DFT results

## non-crystalline InGaZnO4 formed by cooling at 270 kelvin per picosecond, O atom (bonded to 2 In and 1 Ga; 3.19 Å from the defect) at an O vacancy (charge 0; the missing O was bonded to 2 In and 1 Ga; nearest metals In at 1.7 Å, In at 2.1 Å, Ga at 2.4 Å, Ga at 3.1 Å and Ga at 3.4 Å)
LAK on r2SCAN geometries results
remark: such values missed their lab check; a learned potential made the glass; the structure isn't a minimum in HSE06
quadrupole coupling C_Q of ¹⁷O: 5.68 MHz